| crystal | space group | system | method | remark | result | measured |
|---|---|---|---|---|---|---|
| La5YAg4 | P4/mmm | - | PBEsol | - | formation energy -0.17 eV atom⁻¹ | - |
| In4NP2As | Cm | (010) facet, thickness t = 10.1 Å | HSE06 | - | E_vac − E_CBM 4.32 eV | - |
| strontium tellurate | P2/c | (001) facet, thickness t = 10.6 Å | HISS+SOC | - | calculated energy gap 4.90 eV | - |
| Ba2AuAg3Sn4 | C222 | - | r2SCAN | - | D(E) averaged from about 0.4 eV below to about 0.4 eV above EF 0.446 states/eV per atom | - |
| ScNbB3 | Cmcm | - | PBEsol | without LO-TO splitting | top zone-centre optical mode 794 1/cm | - |
| SrBiO3 | R3 | neutral vacancy on the Sr sublattice (site 2 of 2), 30-atom supercell, referenced to the pure elements | MACE-MPA-0 (machine-learned potential) | - | formation energy E_f 6.62 eV | - |
| SrRuSn3 | I4mm | - | PET-OMat-S (machine-learned potential) | doubtful: the cell is unstable against strain in DFT | C44 14.72 GPa; Poisson's ratio νH in the Hill approximation 0.367; polycrystalline longitudinal sound velocity 3.488 km s⁻¹; isotropic aggregate VS 1.597 km s⁻¹; Debye temperature (elastic) 179.3 K | - |
| Ba3Er2O5Cl2 | I4/mmm | - | LDA+U | - | maximum local spin moment 2.939 Bohr magnetons | - |
| InGaZnO4 | R3m | Pt substituting for In, 1 in 4 | M06-SX | doubtful: the moment doesn't fit the electron count, so bands are partly filled on this k-mesh | calculated width of the largest electronic gap close to EF 3.062 eV; calculated electronic gap between occupied and empty levels 0.000 eV; total magnetization of the cell 0.750 Bohr magnetons; maximum local spin moment 0.549 Bohr magnetons | undoped InGaZnO4 (R-3m): band gap 3.5 eV (single crystal) |
| Zr3Ni2Si4 | C2/m | - | HSE06 | - | D(E) averaged from about 0.4 eV below to about 0.4 eV above EF 0.283 states/eV per atom | - |
| Ge8S3SeTe4 | P1 | - | PBEsol | - | unit-cell parameter a 3.975 Å; unit-cell edge length b 9.105 Å; c lattice constant 10.99 Å | - |
| Ni8Sb | I4/mmm | (001) facet, thickness t = 3.6 Å | HSE06 | doubtful: it includes the strain energy of another functional's geometry | surface energy γ 1.32 J m⁻² | - |